Calculated properties

Compound	Space group	System	Functional	Remark	Result
orthorhombic Mn₅Fe(010) surface	Cmmm	10.6 Å film	DFT-PBEsol	doubtful	density of states within about 0.2 eV of the Fermi energy 1.527 states/eV per atom; electron spin polarization in an energy window around EF 2.28 %; maximum site-projected spin moment 1.883 μB
monoclinic Ca₂PtAs₂(001) surface	C2/m	9.6 Å film	DFT (LDA)	-	density of states within about 0.2 eV of the Fermi energy 0.575 states/eV per atom